Simulation summary

With ωB97M-V/C-PCM//B3LYP-D4, we obtain for aqueous acid attack by H3O⁺ on cluster-modeled GeO2 (Ge(OH)F2-OGe(OH)3) with hydrolytic Ge-O bond rupture (3 additional explicit waters, etchant concentration 1 mol/L, associative mechanism, alternative to the lowest-energy path located) (remark: this method missed its lab check; probably too high, as the hydronium must stay beside the bond) a Gibbs energy barrier at 25 °C (largest rise from the reactants or any minimum reached first) of 82.3 kJ/mol.
Calculations on a C atom (bonded to H, O and 2 C) of intact adsorbed AlMe2(OiPr) on bare NiAl(110) (coverage 1.08 per nm²) with r2SCAN ΔSCF on r2SCAN+rVV10 geometries (remark: not checked against measurements) yield a core-level C 1s binding-energy shift (relative to C bonded to H, O and 2 C in gaseous AlMe2(OiPr), after adding the adsorbate-free surface's work function) of -0.97 eV, an initial-state part of the C 1s shift (relative to C bonded to H, O and 2 C in gaseous AlMe2(OiPr), after adding the adsorbate-free surface's work function) of 1.02 eV and a final-state (screening) part of the C 1s shift (relative to C bonded to H, O and 2 C in gaseous AlMe2(OiPr), after adding the adsorbate-free surface's work function) of -1.99 eV.
Calculations on a Ga atom (bonded to 4 O; 3.73 Å from the defect) at interstitial H (charge -1; as a hydroxyl; nearest metals Ga at 2.3 Å, In at 2.5 Å, In at 2.7 Å, In at 2.9 Å and Zn at 3.2 Å) in a-In–Ga–Zn–O with cation ratio In:Ga:Zn = 2:2:1 with DFT-r2SCAN (remark: such values missed their lab check; a learned potential made the glass; metals trap two of the electrons, and in HSE06 such forms are almost never as stable as charge +1; the sign means little, as η is near 1) yield a quadrupole coupling C_Q of ⁷¹Ga of 22.6 MHz and a field-gradient asymmetry η of 0.92.
With ωB97M-V//ωB97X-D3(BJ), we obtain for the gas-phase abstraction reaction of In(CH3)3 with OH to give In(CH2)(CH3)2 and H2O a Eckart tunneling factor at the highest transition state (100 °C) of 1, a Eckart tunneling factor at the highest transition state (200 °C) of 1, a Eckart tunneling factor at the highest transition state (300 °C) of 1 and a Eckart tunneling factor at the highest transition state (400 °C) of 1.
Calculations on wurtzite AlN with In on 16.7% of the cation sites, with the dopants filling whole columns along c (stress-free, Al40In8N48 cell, uniform polarization reversal through the layered hexagonal structure) with DFT (LDA) (remark: not checked against measurements) yield a switching barrier of 299.1 meV per formula unit, an energy of the reversed state relative to the start, with the dopants left in place of 0.0 meV per formula unit and a spontaneous polarization (half the charge switched along c) of 131.2 μC/cm².
Calculations on eta-MgZn2 (P63/mmc) (r2SCAN structure) with r2SCAN + Boltzmann transport with a constant mean free path (remark: not checked against measurements) yield a transverse orbital magnetoresistance Δρ/ρ (averaged over three axes, with field times mean free path at 100 T nm) of 4.3 %, a transverse orbital magnetoresistance Δρ/ρ (averaged over three axes, with field times mean free path at 1000 T nm) of 100 %, a longitudinal orbital magnetoresistance Δρ/ρ (averaged over three axes, with field times mean free path at 100 T nm) of 1.7 % and a longitudinal orbital magnetoresistance Δρ/ρ (averaged over three axes, with field times mean free path at 1000 T nm) of 26 %.
Calculations on an isolated neutral Ga–Nb atom pair (lowest-lying state found, classical elastic scattering, repulsive part of the interaction, vs. relative kinetic energy) with scalar-relativistic Hartree-Fock (remark: not checked against measurements) yield a momentum-transfer cross section (at 100 eV) of 4.37 Å², a momentum-transfer cross section (at 300 eV) of 2.64 Å², a momentum-transfer cross section (at 1000 eV) of 1.43 Å² and a momentum-transfer cross section (at 3000 eV) of 0.769 Å².
Calculations on NH2* + O* → NH* + OH* on Si-terminated NbSi2(10-12) with harmonic transition-state theory on r2SCAN+rVV10//rev-vdW-DF2 (remark: the same calculation in rev-vdW-DF2 missed its lab check on barriers; the surface itself rearranges; the barrier may be too low, as DFT didn't follow the whole path) yield a log10 of the forward rate constant in s⁻¹ (200 °C, per site at unit coverages) of -0.3, a log10 of the forward rate constant in s⁻¹ (300 °C, per site at unit coverages) of 2.0, a log10 of the forward rate constant in s⁻¹ (400 °C, per site at unit coverages) of 3.6 and a log10 of the backward rate constant in s⁻¹ (300 °C, per site at unit coverages) of 5.7.
Calculations on hydrogen interstitial in a-Ga2O3 (average for O sites with 2 Ga nearest neighbors) with DFT-r2SCAN (remark: a learned potential made the glass; not checked against measurements) yield an energy relative to the average O site (charge +1) of -0.54 eV.
With r2SCAN-D4//ωB97X-D3(BJ), we obtain for the gas-phase EI fragmentation pathway TaCl4(OSiH3) + e⁻ → TaCl3(OSiH3) + Cl⁺ + 2e⁻ (remark: not checked against measurements) a thermochemical threshold energy at 0 K of 17.01 eV.
Calculations on an adsorbed tantalum cluster of 6 atoms on the clean Ti-terminated TiN(111) surface (lowest-energy geometry found, no chemical reaction with the support) with r2SCAN+rVV10 (remark: this method missed its lab check; a larger cell may hold a lower, longer shape; the slab's magnetism may be an artefact) yield an energy per atom relative to the bulk metal of 1.02 eV, a binding energy per atom against free atoms (positive if bound) of 7.28 eV, an energy to split into adsorbed clusters of 4 and 2 atoms of 1.79 eV and an energy to split into adsorbed clusters of 3 and 3 atoms of 1.89 eV.
With LAK on r2SCAN geometries, we obtain for an O atom (bonded to 2 In and 1 Zn; 3.76 Å from the defect) at an O vacancy (charge +2; the missing O was bonded to 1 In, 1 Ga and 1 Zn; nearest metals Zn at 2.3 Å, In at 2.6 Å, Ga at 2.7 Å, Zn at 3.2 Å and In at 3.4 Å) in glassy InGaZnO4 (remark: such values missed their lab check; a learned potential made the glass) a quadrupole coupling C_Q of ¹⁷O of 4.96 MHz.
Calculations on HF2⁻-induced Si–N bond scission at the SiF2-NH unit of the silicon nitride model ring SiF2NH(SiH2NH)2 in water (3 additional explicit waters, etchant concentration 1 mol/L, associative mechanism, alternative to the lowest-energy path located) with ωB97M-V/SMD//B3LYP-D4 (remark: this method missed its lab check; ωB97M-V's Si-N barriers are far below those from measured etch rates) yield a Gibbs energy barrier at 25 °C (largest rise from the reactants or any minimum reached first) of 60.9 kJ/mol.
With r2SCAN+rVV10, we obtain for a shorted capacitor of tetragonal (P4mm) PbTiO3 (001) between Pt(001) electrodes (17 cation planes thick, ending in TiO2, at -1% biaxial strain, fcc Pt strained to fit the film, abrupt single-domain model, planes counted from the interface that the polarization points away from) (remark: not checked against measurements) a mean cation Bader charge in cation plane 7 of 2.28 e, a mean cation Bader charge in cation plane 8 of 1.43 e, a mean cation Bader charge in cation plane 9 of 2.28 e, a mean cation Bader charge in cation plane 10 of 1.43 e, a mean cation Bader charge in cation plane 11 of 2.28 e and a mean cation Bader charge in cation plane 12 of 1.43 e.
Calculations on the aqueous reaction HF + [Si(OH)3(OB(OH)3)]⁻ → [B(OH)4]⁻ + SiF(OH)3 (un-ionized molecules at 1 M in pure water, without explicit solvation) with ωB97M-V/SMD//B3LYP-D4 (remark: ωB97M-V favors borates' fluorination far too much, to judge by measurements; the continuum hydrates HF too weakly; continuum solvation is poor at so high a charge) yield a Gibbs energy of reaction at 25 °C of -22.9 kJ/mol and an electronic energy of reaction of -8.0 kJ/mol.
With optB88-vdW//rev-vdW-DF2, we obtain for MoO2F adsorbed on Mo(110) (remark: the same calculation in rev-vdW-DF2 missed its lab check on binding energies) a harmonic free energy of adsorption at 10 Pa (200 °C) of -3.87 eV, a harmonic free energy of adsorption at 10 Pa (300 °C) of -3.59 eV and a harmonic free energy of adsorption at 10 Pa (400 °C) of -3.30 eV.
Calculations on CH3C(O)NCH* + O* -> CH3C(O)NC* + OH* on Ru (0001) with harmonic transition-state theory on r2SCAN+rVV10//rev-vdW-DF2 (remark: the same calculation in rev-vdW-DF2 missed its lab check on barriers) yield a log10 of the forward rate constant in s⁻¹ (200 °C, per site at unit coverages) of -3.7, a log10 of the forward rate constant in s⁻¹ (300 °C, per site at unit coverages) of -0.6, a log10 of the forward rate constant in s⁻¹ (400 °C, per site at unit coverages) of 1.6 and a log10 of the backward rate constant in s⁻¹ (300 °C, per site at unit coverages) of 2.3.
With rev-vdW-DF2//r2SCAN+rVV10, we obtain for GeH4 adsorbed on clean Si(100)-(2×2), primitive cell, buckled dimers (molecular adsorption, coverage 0.85 nm⁻²) (remark: the same calculation in r2SCAN+rVV10 missed its lab check; at best metastable, as a reacted form is lower in r2SCAN+rVV10) an adsorption energy (negative if bound) of -0.43 eV.
With RPBE//rev-vdW-DF2, we obtain for the reaction Al(C2H5)(Cp)* → Al(C2H5)* + (Cp)* on Al/Co-terminated CoAl(110) (remark: this method puts whole depositions too far uphill) a reaction energy (each species adsorbed separately) of -0.02 eV.
Calculations on the Al(CH3CH(CH3)O)(CH3) adsorbate on a γ-TiAl(110) slab with a terminating Al layer with rev-vdW-DF2 yield a net Bader charge on the adsorbate of -0.48 e, a work function change on adsorption (one adsorbate per 1.37 nm²) of -0.39 eV and a highest harmonic wavenumber of the adsorbate of 3022 cm-1.
With PBE0-D3(BJ)/SMD//B3LYP-D4 with no outer waters, we obtain for the aqueous conversion of [LaF2(H2O)6]⁺ (dodecahedral, singlet) to [LaF2(H2O)4]⁺ (octahedral, singlet) (balancing H2O in the liquid state) (remark: not checked against measurements) a standard Gibbs energy change at 25 °C of 0.8 kJ/mol.
Calculations on the reaction ScI3* + AlCl2* → AlCl2I* + ScI2* on Al/Sc-terminated Al3Sc(111) with harmonic transition-state theory on rev-vdW-DF2 (remark: this method missed its lab check on barriers; the barrier may be too low, as DFT didn't follow the whole path; a lower minimum lies just before the saddle) yield a log10 of the forward rate constant in s⁻¹ (200 °C, per site at unit coverages) of 4.6, a log10 of the forward rate constant in s⁻¹ (300 °C, per site at unit coverages) of 6.2 and a log10 of the forward rate constant in s⁻¹ (400 °C, per site at unit coverages) of 7.3.
With r2SCAN with semicore states, we obtain for a Ga atom (bonded to 4 O at 1.81 to 1.91 Å) in amorphous Ga-Zn-O with Ga:Zn = 1:5 (defect-free, melt-quenched sample 1) (remark: such values missed their lab check; a learned potential made the glass) a quadrupole coupling C_Q of ⁷¹Ga of 15.8 MHz.
With RPBE on rescaled rev-vdW-DF2 geometries, we obtain for substitutional Pt on the Si site 3.1 Å below the Ni-terminated δ-Ni2Si(100) surface (cell edges b₀ < a₀ < c₀) (remark: the same calculation in rev-vdW-DF2 missed its lab check on pure metals; a whole plane shifted sideways, so it may depend on the slab's size) a segregation energy (from the like site 3.5 Å deep, negative if this site is favored) of -0.11 eV.
Calculations on CH2CHC on the Si-terminated IrSi(011) surface (axes b < a < c) with RPBE//rev-vdW-DF2 (remark: the same calculation in rev-vdW-DF2 missed its lab check) yield a formation energy (against CH4(g) and H2(g)) of 4.15 eV.
With a mean-field microkinetic model on rev-vdW-DF2 (worse than guessing on published processes), we obtain for thermal ALD of TaSi2 on Si-terminated TaSi2(10-12) from TaCl5, then SiCl4, then H2 (doses: 10 Pa for 2 s then 100 Pa for 10 s then 100 Pa for 10 s, with 5 s purges) (remark: this model missed its lab check; some by-products' volatility is assumed; no growth of TaSi2; that may be false, as this functional puts deposition too far uphill; not yet steady) a net Si growth per cycle (100 °C) of 0.00 atoms/nm², a net Ta growth per cycle (100 °C) of 0.00 atoms/nm², a net Si growth per cycle (200 °C) of -0.034 atoms/nm² and a net Ta growth per cycle (200 °C) of 0.00 atoms/nm².
Calculations on wz-AlN:Ca,Ti with 12.5% Ca and 12.5% Ti as percentages of all cation sites (unstressed single-domain crystal, disorder represented by a single Al36Ca6Ti6N48 quasirandom cell) with DFT (LDA) (remark: not checked against measurements) yield an elastic constant C11 of 306 GPa, an elastic constant C12 of 146 GPa, an elastic constant C13 of 122 GPa, an elastic constant C33 of 252 GPa and an elastic constant C44 of 91 GPa.
With DFT-HSE06, we obtain for V_Pt defect in a suspended 1T-PtS2 monolayer a most stable charge with Fermi level in mid gap of 0.00 e, a highest stable charge of 1 e and a lowest stable charge of -1 e.
Calculations on interfacial C in the Ir(111)/bcc-Ta(110) coincidence-lattice supercell (one impurity atom per 0.77 nm², near-coincidence match of 6:5 surface cells, in-plane rotation 19.5°, misfit accommodated by straining the tantalum 0.8% and -1.3%) with DFT-r2SCAN (remark: not checked against measurements; an idealized interface, with no sites tried inside the Ta; the conductor would break within itself first) yield a free-surface segregation energy from an interstitial site in bulk Ir (negative if bound) (solute on the Ir fracture surface) of -2.38 eV.
Calculations on wz-Al0.75Sc0.25N with Zr and compensating vacancies on 6.25% and 2.08% of the cation lattice sites, respectively (film orientation (0001), -1% biaxial strain, Al32Sc12Zr3N48 simulation cell, one quasi-random structure) with r2SCAN+rVV10 (remark: not checked against measurements) yield a longitudinal sound speed along c at open circuit of 8.88 km/s.
Calculations on gaseous IrCp(CO)(py)⁺ (doublet, cation of: carbonyl(cyclopentadienyl)(pyridine)iridium) with ωB97X-D3(BJ) yield a Hirshfeld spin population on the carbonyl ligand of 0.11 and a Hirshfeld spin population on the pyridine ligand of 0.06.
With r2SCAN with HSE06 band edges, we obtain for a substitutional zinc impurity at the carbon site (ZnC) in 4H-silicon carbide (P6_3mc) (lattice site of multiplicity 2 and Wyckoff letter b, bonded to 4 Si, bond lengths averaging 1.88 Å) (remark: a charge may not be stable; the host's gap may be too narrow) a transition level above valence band (-1/-2) of 2.88 eV and a transition level below conduction band (-1/-2) of 0.26 eV.